According to rev-vdW-DF2, the elementary step BC* → C* + B* over Ir(211) has a length of the breaking B-C bond in the transition state of 2.50 Å, a ν‡ (magnitude of the imaginary frequency, fixed slab) of 169 1/cm, a net atomic Bader charges summed over the adsorbate in the transition state of -0.02 e and a ZPE(TS) − ZPE(reactant state) of -0.03 eV.